Calculated properties

| crystal | system | theory | remark | result |
|---|---|---|---|---|
| amorphous SiO2 with 4.1 OH per 100 Å² of surface | reaction O-[C6H15Si]* + Ru(EtCp)2 → O-Ru(EtCp)* + [C6H15Si]EtCp (Ru(EtCp)2 = bis(ethylcyclopentadienyl)ruthenium) at a full inhibitor layer of butyl(dimethylamino)dimethylsilane (bound by SiMe2(nBu)(NMe2) + H* → SiC6H15* + C2H7N; 2.1 per nm²), 1.45 nm² surface unit cell | ωB97M-V//r2SCAN+rVV10 | not checked against measurements; from a constrained structure, not a true saddle; one patch of a glass that a learned potential made; the slab has a lower form | ΔE_TS (vs. separated reactants) 3.58 eV; E_TS − E_IS, with the adsorbed state as initial state (IS) 4.44 eV |
| bare W(110) | reaction MoCl5 → MoCl4* + Cl* at a full inhibitor layer of CF3COOH (bound by CF3COOH → C2OF3* + O* + ½ H2; 3.4 per nm²), 1.48 nm² cell | optB88-vdW//r2SCAN+rVV10 | not checked against measurements; from a constrained structure, not a true saddle | ΔE_TS (vs. separated reactants) -0.64 eV; ΔE‡ shift of the TS level by the inhibitor (inhibited − uninhibited, best site on each) 5.35 eV |